According to GGA-PBEsol, TiSi3O8 (Pmmm, orthorhombic) has an elastic Debye temperature of 1024 K.
At the rVV10+SOC level, RaMgPH (P3m1) (-0.5% biaxial strain in the (0001) plane) (remark: without LO-TO splitting) shows a highest zone-center phonon frequency of 1014 cm⁻¹.
According to MACE-MPA-0 (machine-learned potential), Sr6As3I2Cl (C2/m) has a volume of 35.1 Å³ per atom.
At the GGA-PBEsol level, CsTiO6Cl (P312, trigonal) (biaxially strained by +2.4% in the (0001) plane) shows a volume of 15.8 Å³ per atom.
According to HSE06+D3(BJ), 1T-ZrTe2 (P-3m1) (+1.5% uniaxial strain along [1-100]) has a lowest optical phonon at the zone centre (negative if imaginary) of 108.8 cm⁻¹.
At the GGA-PBEsol level, ordered Mg0.25Cd0.75Se0.5Te0.5 (Amm2, orthorhombic) shows a bulk modulus of 45 GPa.
According to r²SCAN, Na2Ca2AsP (P-4m2) (remark: doubtful) has a mean electron effective mass of 0.64 electron masses.
At the r²SCAN level, B2 PdIn shows a lattice constant a of 3.267 Å, a density of 10.54 g/cm³, a mean distance to the nearest neighbour of 2.829 Å, a shortest distance from Pd to its first shell of neighbours of 2.829 Å and a longest distance from Pd to its first shell of neighbours of 2.829 Å. As measured, it has a = 3.25 Å (B2).